Calculated properties

Task: estimate the r2SCAN molecular dynamics result for a knocked-on molybdenum atom in MoS2 (2H, atom with 6 S neighbours, 150-atom supercell, 0 K, lattice constants from r2SCAN+rVV10, PKA direction ≈3° from [10-10], 65° from the direction to a bonded neighbour, path passing 1.4 Å from the Mo atom 2.8 Å along it, one MD run with a 51.4 eV PKA).
Answer: kinetic energy of the struck atom (at 6.73 fs) 46.69 eV, kinetic energy of the struck atom (at 9.07 fs) 44.13 eV, kinetic energy of the struck atom (at 13.93 fs) 39.89 eV, kinetic energy of the struck atom (at 20.56 fs) 28.70 eV, kinetic energy of the struck atom (at 30.67 fs) 15.35 eV and kinetic energy of the struck atom (at 46.7 fs) 7.27 eV

Q: What does r2SCAN molecular dynamics give for a knocked-on selenium atom in WSe2 (2H, atom with 3 W neighbours, 150-atom supercell, 0 K, lattice constants from r2SCAN+rVV10, PKA direction ≈3° from [0001], 47° from the direction to a bonded neighbour, path passing 0.2 Å from the Se atom 3.3 Å along it, one MD run with a 42.8 eV PKA)?
A: The kinetic energy of the struck atom (at 5.55 fs) is 39.68 eV, the kinetic energy of the struck atom (at 9.05 fs) is 34.36 eV, the kinetic energy of the struck atom (at 12.86 fs) is 27.21 eV, the kinetic energy of the struck atom (at 18.88 fs) is 15.70 eV, the kinetic energy of the struck atom (at 27.62 fs) is 1.76 eV and the kinetic energy of the struck atom (at 41.89 fs) is 0.48 eV.

Task: estimate the r2SCAN molecular dynamics result for a recoiling S atom in WS2 (2H polytype, bonded to 3 W, 150-atom cell at 0 K, at r2SCAN+rVV10's lattice, kicked along [-0.11 -0.89 1 -0.55], 104° from pointing at a bonded neighbour, on a line that passes 1.1 Å from the S atom 4.7 Å ahead, one trajectory after a recoil of 15.7 eV).
Answer: kinetic energy of the struck atom (at 40.21 fs) 3.77 eV, kinetic energy of the struck atom (at 58.05 fs) 1.55 eV, kinetic energy of the struck atom (at 88.18 fs) 1.61 eV, kinetic energy of the struck atom (at 131.73 fs) 1.35 eV, kinetic energy of the struck atom (at 201.05 fs) 0.24 eV and kinetic energy of the struck atom (at 294.48 fs) 0.76 eV

Q: What does r2SCAN molecular dynamics give for a recoiling O atom in MgO (space group Fm-3m) (bonded to 6 Mg, 184-atom cell at 0 K, kicked along [0.63 1 -0.58], 40° from pointing at a bonded neighbour, on a line that passes 0.9 Å from the Mg atom 3.5 Å ahead, one trajectory after a recoil of 81 eV)?
A: The kinetic energy of the struck atom (at 2.52 fs) is 76.79 eV, the kinetic energy of the struck atom (at 3.62 fs) is 72.35 eV, the kinetic energy of the struck atom (at 5.5 fs) is 64.81 eV, the kinetic energy of the struck atom (at 8.3 fs) is 58.74 eV, the kinetic energy of the struck atom (at 12.49 fs) is 27.39 eV and the kinetic energy of the struck atom (at 18.54 fs) is 17.31 eV.

Task: estimate the r2SCAN molecular dynamics result for a knocked-on silicon atom in Si2N2O (sinoite-type, c < b < a setting, N_3O_1 site, 200-atom supercell, 0 K, PKA directed ~3° from a back-bond direction pointing away from that neighbour, 68° from a nearest-neighbour bond direction, 81° to the c axis, impact parameter 1.6 Å to the N atom 0.7 Å ahead, one run with a 42.8 eV PKA).
Answer: kinetic energy of the struck atom (at 36.58 fs) 7.10 eV, kinetic energy of the struck atom (at 55.71 fs) 0.49 eV, kinetic energy of the struck atom (at 83.59 fs) 0.52 eV, kinetic energy of the struck atom (at 123.72 fs) 0.36 eV, kinetic energy of the struck atom (at 184.6 fs) 0.21 eV and kinetic energy of the struck atom (at 275.27 fs) 0.04 eV

Q: What does r2SCAN molecular dynamics give for a knocked-on oxygen atom in InGaZnO4 (layered, Ga/Zn-ordered structure, axes b < a < c, bonded to 3 In and 1 Zn, 182-atom cell at 0 K, kicked about 3° off [001], 60° from pointing at a bonded neighbour, on a line that passes 1.7 Å from the Zn atom 4.1 Å ahead, one trajectory after a recoil of 14.3 eV) (remark: may be off, as a trajectory didn't conserve energy well)?
A: The kinetic energy of the struck atom (at 27.4 fs) is 2.43 eV, the kinetic energy of the struck atom (at 42.39 fs) is 0.34 eV, the kinetic energy of the struck atom (at 63.83 fs) is 0.01 eV, the kinetic energy of the struck atom (at 92.93 fs) is 0.02 eV, the kinetic energy of the struck atom (at 141.68 fs) is 0.06 eV and the kinetic energy of the struck atom (at 209.18 fs) is 0.02 eV.

Task: estimate the r2SCAN molecular dynamics result for a knocked-on antimony atom in GaSb (space group F-43m) (struck atom bonded to 4 Ga, 14.3 eV transferred, single event, 144 atoms per cell, 0 K, initial momentum along [-0.2 -1 -0.57], 29° off the direction to a bonded atom, Ga lying 2.3 Å downrange at a lateral offset of 1.3 Å).
Answer: kinetic energy of the struck atom (at 7.58 fs) 13.62 eV, kinetic energy of the struck atom (at 10 fs) 13.07 eV, kinetic energy of the struck atom (at 15.01 fs) 11.44 eV, kinetic energy of the struck atom (at 23.38 fs) 7.97 eV, kinetic energy of the struck atom (at 33.57 fs) 5.51 eV and kinetic energy of the struck atom (at 52.34 fs) 3.95 eV